Calculated properties

Formula & Symmetry & System & Method & Result \\
\hline
cubic diamond (carbon) & - & Zr at a substitutional site, charge +1, spin 1/2, about Cs symmetry, nucleus: C with 4 C at 1.51 to 1.54 Å, 3.61 Å from the atom with the most spin, mean of 2 alike & PBEsol on HSE06 geometries & isotropic ¹³C hyperfine coupling a 5.86 MHz; axial ¹³C hyperfine coupling b (A∥ = a + 2b) 1.26 MHz; net spin on the atom (in its Voronoi cell) 0.009 electrons \\
4H-SiC & P63mc & Al on Si's site next to C on Si's site, 4H polytype, charge 0, spin 1/2, on the quasi-cubic site of Si and the quasi-cubic site of Si, about C1 symmetry, nucleus: C with 1 C at 1.68 Å and 3 Si at 1.93 to 1.94 Å, 2.6 Å from the atom with the most spin & hybrid DFT (HSE06) & isotropic ¹³C hyperfine coupling a 24.1 MHz; axial ¹³C hyperfine coupling b (A∥ = a + 2b) 6.16 MHz; net spin on the atom (in its Voronoi cell) 0.055 electrons; net s spin on the atom (in its PAW sphere) 0.004 electrons; net p spin on the atom (in its PAW sphere) 0.033 electrons \\